DFT results

The reaction H* + H* → H2(g) (recombinative desorption) at two bonded surface atoms (Ga-H and As-H) on otherwise clean (110)-oriented GaAs surface (1.35 nm² surface cell) was studied in r²SCAN+rVV10, where its H-H distance at the transition state (a bond that the reaction forms) equals 1.17 Å, its Ga-H distance at the transition state (a bond that the reaction breaks) equals 1.67 Å, its As-H distance at the transition state (a bond that the reaction breaks) equals 1.82 Å and its lower bound on the transition state's imaginary frequency equals 1093 cm-1.
The reaction H2 → H* + H* on bare Cu(110) slab (1.08 nm² supercell) was studied in r²SCAN+rVV10, where its H-H distance at the transition state (a bond that the reaction breaks) equals 1.34 Å, its lower bound on the transition state's imaginary frequency equals 1124 cm-1 and its zero-point correction to the transition-state energy (relative to the separated reactants) equals 0.00 eV.
The reaction SiH3* + H* → SiH2* + H2(g) (elimination from an adsorbed fragment; the group's H leaves with the other site's H) at two bonded surface atoms (Ga-H and N-SiH3) on otherwise clean GaN(10-10) (1.32 nm² cell) was studied in r²SCAN+rVV10, where its H-H distance at the transition state (a bond that the reaction forms) equals 0.80 Å, its Si-H distance at the transition state (a bond that the reaction breaks) equals 2.33 Å, its Ga-H distance at the transition state (a bond that the reaction breaks) equals 2.04 Å and its lower bound on the transition state's imaginary frequency equals 234 cm-1.
Within r²SCAN+rVV10, the reaction H* + H* → H2(g) (recombinative desorption; both atoms leave one Ge atom) with both atoms from the first of two neighbouring top atoms that aren't dimerised (GeH-H and GeH-H) on H-covered Si(001)-2×1 (2.36 nm² cell) is found to have a H-H distance at the transition state (a bond that the reaction forms) of 1.21 Å, a Ge-H distance at the transition state (a bond that the reaction breaks, shorter of two) of 1.59 Å, a Ge-H distance at the transition state (a bond that the reaction breaks, longer of two) of 1.71 Å and a lower bound on the transition state's imaginary frequency of 1131 cm-1.
The reaction SiH3* + H* → SiH2* + H2(g) (elimination from an adsorbed fragment; the group's H leaves with the other site's H, and its Si atom bonds to that site) at an atom of a step's edge and the lower terrace's nearest (C-SiH3 and Si-H) on otherwise H-covered 4H-SiC(0001) with bilayer steps (2.62 nm² cell) was studied in r²SCAN+rVV10, where its H-H distance at the transition state (a bond that the reaction forms) equals 0.98 Å, its Si-Si distance at the transition state (a bond that the reaction forms) equals 3.07 Å, its Si-H distance at the transition state (a bond that the reaction breaks, shorter of two) equals 1.72 Å, its Si-H distance at the transition state (a bond that the reaction breaks, longer of two) equals 2.11 Å and its lower bound on the transition state's imaginary frequency equals 1305 cm-1.
Within r²SCAN+rVV10, the reaction GeH3* + H* → GeH2* + H2(g) (elimination from an adsorbed fragment; the group's H leaves with the other site's H) at the two atoms of one dimer (Ge-GeH3 and Ge-H) on H-terminated Ge(001)-(2×1) except at the reaction site (2.56 nm² surface cell) is found to have a H-H distance at the transition state (a bond that the reaction forms) of 0.77 Å, a Ge-H distance at the transition state (a bond that the reaction breaks, shorter of two) of 2.35 Å, a Ge-H distance at the transition state (a bond that the reaction breaks, longer of two) of 2.66 Å and a lower bound on the transition state's imaginary frequency of 83 cm-1.
The reaction H* + H* → H2(g) (recombinative desorption) at the two atoms of one dimer (Si-H and Si-H) on H-covered Si(001)-2×1, with one Ge atom just under the site (2.36 nm² surface cell) was studied in r²SCAN+rVV10, where its H-H distance at the transition state (a bond that the reaction forms) equals 0.96 Å, its Si-H distance at the transition state (a bond that the reaction breaks, shorter of two) equals 1.69 Å, its Si-H distance at the transition state (a bond that the reaction breaks, longer of two) equals 2.12 Å and its lower bound on the transition state's imaginary frequency equals 843 cm-1.
Within r²SCAN+rVV10, the reaction O-H* + O-SiH3* → (O)2SiH2* + H2 (later ligand exchange; following O-H* + SiH3(NiPr2) → O-SiH3* + HNiPr2; the grafted Si is bonded to one O of the surface) on OH-covered a-InGaZnO4 with 6.9 OH nm⁻² (1.16 nm² surface cell) (remark: one patch of a glass that a learned potential made) is found to have a H-H distance at the transition state (a bond that the reaction forms) of 1.28 Å, a Si-O distance at the transition state (a bond that the reaction forms) of 1.78 Å, a O-H distance at the transition state (a bond that the reaction breaks) of 1.06 Å, a Si-H distance at the transition state (a bond that the reaction breaks) of 1.93 Å and a lower bound on the transition state's imaginary frequency of 732 cm-1.
Within r²SCAN+rVV10, the reaction H2 → H* + H* (dissociative adsorption) on clean TiN(100) (1.16 nm² surface cell) is found to have a H-H distance at the transition state (a bond that the reaction breaks) of 1.15 Å and a lower bound on the transition state's imaginary frequency of 1103 cm-1.
The reaction H* + H* → H2(g) (recombinative desorption) at the two atoms of one dimer (Si-H and Si-H) on otherwise pristine Si(001)-2×1 surface except for one Sn atom located just underneath the site (2.36 nm² surface cell) was studied in r²SCAN+rVV10, where its H-H distance at the transition state (a bond that the reaction forms) equals 0.99 Å, its Si-H distance at the transition state (a bond that the reaction breaks, shorter of two) equals 1.66 Å, its Si-H distance at the transition state (a bond that the reaction breaks, longer of two) equals 2.05 Å and its lower bound on the transition state's imaginary frequency equals 898 cm-1.
The reaction N-H* + Si2H6 → N-SiH2(SiH3)* + H2 on amorphous Si2N2O (1.7 NH2/nm², 3.4 OH/nm², 3.4 NH/nm²) (1.18 nm² supercell) was studied in r²SCAN+rVV10 (remark: one patch of a glass that a learned potential made; the slab has a lower form), where its H-H distance at the transition state (a bond that the reaction forms) equals 1.68 Å, its Si-N distance at the transition state (a bond that the reaction forms) equals 1.86 Å, its N-H distance at the transition state (a bond that the reaction breaks) equals 1.05 Å, its Si-H distance at the transition state (a bond that the reaction breaks) equals 2.34 Å and its lower bound on the transition state's imaginary frequency equals 244 cm-1.
Within r²SCAN+rVV10, the reaction O-H* + Si2H6 → O-SiH2(SiH3)* + H2 on methylated amorphous SiO2 (a model of SiOCH), with 2.8 Si-CH3 and 1.4 OH per nm² (1.45 nm² cell) (remark: one patch of a glass that a learned potential made; the slab may have a lower form) is found to have a H-H distance at the transition state (a bond that the reaction forms) of 1.19 Å, a Si-O distance at the transition state (a bond that the reaction forms) of 1.88 Å, a O-H distance at the transition state (a bond that the reaction breaks) of 1.10 Å, a Si-H distance at the transition state (a bond that the reaction breaks) of 1.72 Å, a lower bound on the transition state's imaginary frequency of 1088 cm-1 and a zero-point correction to the transition-state energy (relative to the separated reactants) of -0.06 eV.